Computed values

compound & system & functional & result \\
\hline
first transition state in the aqueous oxidation of the Ge-Sn bond of Ge(OH)3-SnH3 (a cluster model of GeSn) by H2O2 & 3 further explicit waters, etchant at 1 mol/L, multistep oxidation; at this point: Ge-O forms and 3 H transfers & ωB97M-V/SMD//B3LYP-D4 & Ge-Sn Wiberg bond order (bond to the leaving group) 0.86; intrinsic atomic orbital charge on the central Ge 1.24 e; intrinsic atomic orbital charge on the leaving Sn 0.52 e; Ge-O Wiberg bond order (forming bond) 0.38 \\
first intermediate in the aqueous oxidation of the Ge-Sn bond of GeF3-SnH3 (a cluster model of GeSn) by H2O2 & 3 further explicit waters, etchant at 1 mol/L, multistep oxidation; at this point: with the bond whole & ωB97M-V/SMD//B3LYP-D4 & Ge-Sn Wiberg bond order (bond to the leaving group) 0.51; intrinsic atomic orbital charge on the central Ge 1.20 e; intrinsic atomic orbital charge on the leaving Sn 0.84 e \\